Simulation summary

Crystal & System & Method & Remark & log10 of the fractional coverage of physisorbed or chemisorbed intact molecules in equilibrium with the gas at 250 °C, not counting reactions \\
\hline
methylated amorphous SiO$_{2}$ model of SiOCH (2.8 × 10¹⁴ Si-CH$_{3}$/cm², 1.4 × 10¹⁴ OH/cm²) following chemisorption by O-H* + MoOF$_{4}$ → O-MoOF$_{3}$* + HF & H2 adsorbed, surface cell area 1.45 nm², p = 10 Pa & transition-state theory on r2SCAN+rVV10 & not checked against measurements; one patch of a glass that a learned potential made; the reference surface relaxed to a lower form; the slab may have a lower form & -8.5 \\
W(110) (clean surface) & (cyclopentadienyl)tris(dimethylamido)hafnium adsorbed on a full inhibitor layer of 2,2,6,6-tetramethyl-3,5-heptanedione (enol) (bound by Hthd → C11H19O2* + ½ H2; 1.3 per nm²), less one molecule per cell,, surface cell area 1.48 nm², p = 10 Pa & transition-state theory on rev-vdW-DF2//r2SCAN+rVV10 & not checked against measurements; with estimated vibrations & 0.0 \\
a-WO$_{3}$ with 4.1 OH/nm² (W native oxide model) & bis(cyclopentadienyl)dihydridomolybdenum adsorbed, surface cell area 1.46 nm², p = 10 Pa & transition-state theory on HSE06-D3(BJ)//r2SCAN+rVV10 & not checked against measurements; one patch of a glass that a learned potential made & -1.6 \\
amorphous Si3N4 with 4.3 NH2 and 4.3 NH per nm² & Mo(CO)6 adsorbed on a full inhibitor layer of butylamine (bound by BuNH2 → C4H11N*; 1.7 per nm²), less one molecule per cell,, 1.16 nm² cell, gas at 10 Pa & transition-state theory on r2SCAN+rVV10 & not checked against measurements; one patch of a glass that a learned potential made; the slab has a lower form; with estimated vibrations & -7.6 \\